Computed values

We ran rev-vdW-DF2 on the band of the symmetric N-H stretch of NH2 bonded to Hf (one mode per cell) at the reacting site after the step O-HfI3* + NH3 → O-HfI2(NH2)* + HI (earlier: HfI4 binds at O-H and loses I as HI) on hydroxylated (101) face of α-cristobalite SiO2 with 4.9 OH nm⁻² present as single silanols (simulation cell of 1.6 nm²) (remark: not checked against measurements; the product may have lower forms) and found that its infrared intensity (per cell, field normal to the surface) is 0.3 km/mol.

When the band of the scissor of NH2 bonded to Si (4 modes per cell) at the reacting site after the step N-H* + HfI4 → N-HfI3* + HI on β-Si3N4(0001) with 6.0 NH2 and 6.0 NH per nm² (1.5 nm² cell) is calculated with PBEsol (remark: not checked against measurements; the product may have lower forms; rough, from few k-points), the infrared intensity (per cell, summed over both in-plane directions) is 140 km/mol.

We ran PBEsol on the band of the bend of CH bonded to two C and two Mo (mixed with the bend of CH bonded to two C and Mo; skeletal bend at CH bonded to two C and two Mo; the highest in wavenumber of 3 such; one mode per cell) at the reacting site after the step aniline → NHPh* + H* (aniline dissociates at a bond to H) on bare Mo(110) (1.1 nm² cell) (remark: not checked against measurements; the product may have lower forms) and found that its infrared intensity (per cell, field normal to the surface) is 2.2 km/mol.

When the band of the antisymmetric deformation of CH3 bonded to three Ru (2 modes per cell) at the reacting site after the step OMe* → O* + CH3* (earlier: OMe is adsorbed alone) on Ru(0001) with no preadsorbed species (simulation cell of 1.0 nm²) is calculated with rev-vdW-DF2 (remark: not checked against measurements; the product may have lower forms), the infrared intensity (per cell, field normal to the surface) is 0.0 km/mol.

When the band of the symmetric C-H stretch of CH3 bonded to Si (one mode per cell) at the reacting site after the step SiH3CH3(g) → SiH2CH3* + H* (at the two atoms of one dimer (bare Si and bare Si)) on clean Si(001)-2×1 (2.4 nm² cell) is calculated with r²SCAN+rVV10 (remark: not checked against measurements; the product may have lower forms), the infrared intensity (per cell, field normal to the surface) is 0.1 km/mol.

We ran rev-vdW-DF2 on the band of the bend of OH bonded to Ga (mixed with the Mo-O stretch of OH bonded to Mo; one mode per cell) at the reacting site after the step O-MoO2Cl* + H2O → O-MoO2(OH)* + HCl (earlier: MoO2Cl2 binds at O-H and loses Cl as HCl) on amorphous InGaZnO4 with 6.9 OH per nm² (1.2 nm² cell) (remark: not checked against measurements; one small patch, and a learned potential made the glass; the product may have lower forms) and found that its infrared intensity (per cell, field normal to the surface) is 1.0 km/mol.

We ran r²SCAN+rVV10 on the band of the bend of SiH bonded to three Ge (2 modes per cell) at the reacting site before the step Si-H* + Hf(NEtMe)4 → Si-Hf(NEtMe)3* + HNEtMe on H-terminated Si0.5Ge0.5(100)-(2×1) (one H per dimer atom) (simulation cell of 1.2 nm²) (remark: not checked against measurements; one random arrangement of the alloy) and found that its infrared intensity (per cell, field normal to the surface) is 0.2 km/mol.

When the band of the Hf-O stretch of OH bonded to two Hf (mixed with the bend of OH bonded to two Hf; the higher in wavenumber of 2 such; one mode per cell) at the reacting site after the step O-H* + HfCl4 → O-HfCl3* + HCl on hydroxylated (-111) surface of monoclinic HfO2 with 2.3 terminal OH/nm² and 2.3 bridging OH/nm² (simulation cell of 1.3 nm²) is calculated with PBEsol (remark: not checked against measurements; the product may have lower forms; less sure, as it couples to atoms that were held), the infrared intensity (per cell, field normal to the surface) is 0.4 km/mol.

We ran rev-vdW-DF2 on the band of the umbrella of CH3 bonded to Al (the higher in wavenumber of 2 such; 4 modes per cell) at the reacting site after the step O-SiMe3* + Al2Me6 → O-Al2Me5* + SiMe4 (earlier: SiMe3(NMe2) binds at O-H and loses NMe2 as HNMe2) on hydroxylated (0001) surface of α-Al2O3 at a bridging OH coverage of 15.3 nm⁻² (simulation cell of 1.4 nm²) (remark: not checked against measurements; the product may have lower forms) and found that its infrared intensity (per cell, field normal to the surface) is 43 km/mol.